Crystal, Symmetry, System, Theory, Remark, Result
ordered Mg₀.₅Zn₀.₅O(100) surface, "Pmmn, #59", 6.0 Å film, HSE06, -, electron affinity 3.4 eV
Nb2W5, R-3m, -, SevenNet-0 (machine-learned potential), -, volume 17 Å³/atom
TiNb2SiGe5, C2, -, optB86b-vdW, doubtful: it includes the strain energy of another functional's geometry, energy of formation -0.4 eV/atom
alpha-Al2O3, R-3c, "Au substituting for Al, 1 in 16", LDA, doubtful: it includes the strain energy of another functional's geometry, substitution energy 10.8 eV
Hf₃Au₂CuAl₃, "P6̄2m, #189", -, r2SCAN+SOC, doubtful: it includes the strain energy of another functional's geometry, energy of formation -0.6 eV/atom
SrRuFeGe2, I-4m2, -, HSE06, -, net moment 0.5 μB/atom
Pt3Ni2CuAl6, P2/m, -, GGA-PBEsol, -, lattice constant a 5.828 Å; lattice constant b 3.134 Å; lattice constant c 9.221 Å
La₃SiC₂O₉F₃, "Amm2, #38", -, r²SCAN, -, volume 13 Å³/atom
Hf₂VCN₂(112̄0) surface, "P3m1, #156", 7.9 Å film, r²SCAN, -, work function 3.3 eV
ZrAuGa, -, "(110) thin film, about 13 Å thick, with Al for the outermost Ga", r²SCAN, -, density of states within about 0.2 eV of the Fermi level 0.305 states/eV per atom
CeSi₂(110) surface, "I4₁/amd, #141", 8.6 Å film, GGA-PBEsol, "doubtful: the average over energy may be far from the value at the Fermi level itself, and can even change the other way", density of states within about 0.2 eV of the Fermi level 2.099 states/eV per atom
RbKSe₅, "Cm, #8", -, GGA-PBEsol, -, energy of formation -0.6 eV/atom
BaCaMgAu2, I-4m2, "Ag substituting for Mg, 1 in 5", vdW-DF2, -, density of states within about 0.4 eV of the Fermi level 0.594 states/eV per atom
TaW₆Al, "P4/mmm, #123", -, vdW-DF2, -, density of states within about 0.4 eV of the Fermi level 0.712 states/eV per atom
La₁₂Y₃In, "P4/mmm, #123", "neutral La vacancy (site 1 of 5), 32-atom cell, from the pure elements", PET-OMat-S (machine-learned potential), -, defect formation energy 1.7 eV
tetragonal BiOCl, "P4/nmm, #129", "ultrathin sheet, 2 layers", rev-vdW-DF2, -, mean electron mass 0.28 m_e